{"compound": "TlOs2O6", "space_group": "Fd-3m", "method": "DFT (PBE)", "formation energy from the elements [eV atom⁻¹]": -1.0}
{"compound": "W3Re3Si2N6", "space_group": "P3m1", "method": "r2SCAN meta-GGA", "net magnetic moment μ [μ_B/atom]": 0.0}
{"compound": "PbAc2MgO6", "space_group": "P21/c", "method": "r2SCAN meta-GGA", "decomposition energy per O2 released [eV per molecule]": 2.23, "relative mass loss Δm/m_0 for the first O2 release step [%]": 2.0}
{"compound": "CsCl-type BaS", "method": "r2SCAN meta-GGA", "net magnetic moment μ [μ_B/atom]": 0.0}